DFT results

## ZrCoGa₂ (I4mm)
r2SCAN results
mass per unit volume: 7.94 g/cm3
energy relative to competing phases: -11 meV atom⁻¹
cohesive energy Ec: 4.54 eV/atom
density of states at the Fermi energy: 0.47 per eV per atom

## (10-11) Ru₂Ir₅ surface (R-3m)
r2SCAN results
γ_surf: 2.72 J m-2

## K₂ZrGe₂O₇ (C2/c)
HSE06 results
calculated minimum vertical gap between the valence and conduction bands: 5.95 eV
calculated band gap including spin-orbit coupling: 5.95 eV
mass per unit volume: 4.03 g/cm3
energy relative to competing phases: -44 meV atom⁻¹

## MgTi₂Rh₃ (P4/mmm)
r2SCAN results
heat of formation: -0.82 eV/atom

## CdSiP₂ (I-42d)
derived from HSE06, and from the study of doping limits (r²SCAN, against HSE06's band edges) results
doping-limit window width: 2.17 eV

## (10-1) Ti₂NbC₂ surface (C2/c)
the study of adsorption in HSE06 (starting from r²SCAN's structures) results
hybrid-DFT (HSE06) adsorption energy for *Cl: -2.678 eV

## AgGe₆₃ (P-43m)
r2SCAN results
magnetization M: 0.00 Bohr magnetons per atom

## SrLaTa₂O₃N₃ (Pc), neutral N monovacancy
r2SCAN results
net moment change per monovacancy (ΔM_vac): 0.00 μ_B

## (001) BaYFe₂O₅ surface (Pmma)
r2SCAN results
γ_surf: 0.72 J m-2

## half-Heusler ThRhSb
r2SCAN results
shear modulus: 47 GPa
tensile modulus: 125 GPa

## hexagonal WC (P-6m2), (10-11) surface
r2SCAN results
γ_surf: 4.05 J m-2
expt.: WC (P-6m2): mean surface energy = 2.8 J/m²

## Ga₄Al₂O₉ (C2/m)
DD-r²SCANH with spin-orbit coupling results
bandgap difference (lowest direct − fundamental, DD-r2SCANH): 0.03 eV

## Zn16Ti7GeO32 (C2)
r²SCANh results
calculated band gap including spin-orbit coupling: 3.80 eV
mass per unit volume: 5.47 g/cm3
energy relative to competing phases: 9 meV atom⁻¹

## Y₆Bi₁₇CoO₃₆ (P1)
r2SCAN results
remark: the magnetic order is undecided
max. atomic moment: 2.73 μ_B
saturation magnetization: 0.05 T
ferromagnetic stabilization energy relative to the lowest competing magnetic order: 0.0 meV per magnetic atom

## (110) Ta₃Al surface (Cmcm)
r2SCAN results
r²SCAN adsorption energy E_ads of molecularly adsorbed NH₃: -1.41 eV

## (10-11) eta-TiNi₃ surface (P6₃/mmc), spin-unpolarized
r2SCAN results
γ_surf: 2.68 J m-2

## OsSbS (P21/c), (010) surface
the study of adsorption in HSE06 (starting from r²SCAN+rVV10's structures) results
CO adsorption energy (HSE06): -2.33 eV

## Cu₂ZnSiSe₂S₂ (C2), vanadium-on-Cu substitution
r²SCAN, against HSE06's band edges results
donor level below the CBM: 0.35 eV
distance of the deepest charge transition level from the closer band edge: 0.35 eV
defect PL peak position: 1.56 eV
defect capture barrier Eb (classical): 4.12 eV

## CoIr₄ (I4/m)
r2SCAN results
mean atomic volume: 13.7 A^3/atom

## LaNd₂Ir (Pnma)
r²SCAN+rVV10 results
remark: 4f moments left out; the magnetic order is undecided
magnetization M: 0.12 Bohr magnetons per atom

## (102) LaY₇V₈O₃₂ surface (I-4)
r2SCAN results
γ_surf: 1.02 J m-2

## (110) Zn₂Sn₂As₃N surface (C2)
r2SCAN results
γ_surf: 0.71 J m-2

## LaBO₃ (Pnma)
r²SCAN+rVV10, Reuss's bound at 300 K results
bulk modulus (Reuss bound) at 300 K calculated with r²SCAN: 106.7 GPa

## α-NaVO3 (C2/c)
r²SCAN+U results
heat of formation: -2.39 eV/atom
expt.: formation enthalpy = -1145 kJ/mol (monoclinic, 298 K)